Simulation summary

With r2SCAN with HSE06 band edges + a polaron self-interaction correction, we obtain for Sr on Hf's site in monoclinic HfO2 in P21/c (remark: the host's gap may be too narrow; the carriers probably lie mostly on the host's atoms) a transition level above valence band (-1/-2) of 1.39 eV and a transition level below conduction band (-1/-2) of 4.29 eV.
With HSE, we obtain for interstitial Mo in 3C-SiC in F-43m (remark: a lower state may be missing; less sure for a partly filled d or f shell; this method missed its lab check) a transition level above valence band (+3/+2) of 0.51 eV, a transition level below conduction band (+3/+2) of 1.72 eV, a transition level above valence band (+2/+1) of 0.83 eV, a transition level below conduction band (+2/+1) of 1.39 eV, a transition level above valence band (+1/0) of 1.57 eV and a transition level below conduction band (+1/0) of 0.65 eV.